DFT results

r2SCAN predicts that orthorhombic BaHo₂O₄ (barium holmium oxide) (#62) has a mass per unit volume of 8.21 g cm⁻³ and a decomposition energy ΔEd (compound minus competing phases) of -3 meV per atom.
r2SCAN gives Ti2Al (I4/mcm) a mass per unit volume of 3.91 g cm⁻³, a decomposition energy ΔEd (compound minus competing phases) of 151 meV per atom, an E_coh of 4.51 eV per atom and a total DOS at the Fermi energy of 0.87 per eV per atom.
r2SCAN gives monoclinic In₇GaO₁₂ (indium gallium oxide) (#15) a mass per unit volume of 6.98 g cm⁻³, a decomposition energy ΔEd (compound minus competing phases) of 19 meV per atom and an E_coh of 4.55 eV per atom.
r2SCAN gives CaScAs (I4/mmm) a mass per unit volume of 3.72 g cm⁻³, a decomposition energy ΔEd (compound minus competing phases) of 14 meV per atom, an E_coh of 4.12 eV per atom and a total DOS at the Fermi energy of 0.47 per eV per atom.
PBEsol predicts that tetragonal Ti₂AuBe₂ intermetallic (#127) has a mass per unit volume of 7.99 g cm⁻³, a decomposition energy ΔEd (compound minus competing phases) of -54 meV per atom and a total DOS at the Fermi energy of 0.47 per eV per atom.
r2SCAN gives orthorhombic Rb₂LiAsO₄ (#36) a mass per unit volume of 3.93 g cm⁻³, a decomposition energy ΔEd (compound minus competing phases) of -8 meV per atom and an E_coh of 4.11 eV per atom.
r2SCAN gives tetragonal BeZnGe₂As₄ (#82) a mass per unit volume of 5.09 g cm⁻³, a decomposition energy ΔEd (compound minus competing phases) of 9 meV per atom and an E_coh of 3.28 eV per atom.
r2SCAN predicts that cubic Sr₂FeAlO₆ (strontium iron aluminum oxide) (#225) has a mass per unit volume of 5.49 g cm⁻³, a decomposition energy ΔEd (compound minus competing phases) of 10 meV per atom and an E_coh of 5.49 eV per atom.
r2SCAN predicts that AlB2-type MgB₂ (#191) has a mass per unit volume of 2.66 g cm⁻³, a decomposition energy ΔEd (compound minus competing phases) of -29 meV per atom, an E_coh of 4.88 eV per atom and a total DOS at the Fermi energy of 0.22 per eV per atom. When MgB2 (P6/mmm) is measured, the density is 2.62 g/cm³ (AlB2 type, powder, directly measured) and the cohesive energy is 323.3 kcal/mol (derived from the formation enthalpy).
r2SCAN+U predicts that triclinic SrMn₂(PO₄)₂ (#2) has a mass per unit volume of 3.74 g cm⁻³ and a decomposition energy ΔEd (compound minus competing phases) of -7 meV per atom.
r2SCAN+rVV10 predicts that Cd2OS (I-42d) has a mass per unit volume of 5.66 g cm⁻³, a decomposition energy ΔEd (compound minus competing phases) of 87 meV per atom and an E_coh of 3.11 eV per atom.
r2SCAN+rVV10 gives tetragonal Sc₂SiTe (#141) a mass per unit volume of 4.44 g cm⁻³, a decomposition energy ΔEd (compound minus competing phases) of 104 meV per atom, an E_coh of 4.97 eV per atom and a total DOS at the Fermi energy of 0.16 per eV per atom.